We ran vdW-DF2 on XeF$_{2}$ adsorbed on bare Ti-terminated TiN(111) (coverage 1.08 per nm², reacted: split into Xe (on Ti) and 2 × F (on Ti), 2 Xe-F bonds opened) and found that its shortest bond from adsorbate F to surface Ti is 2.18 Å.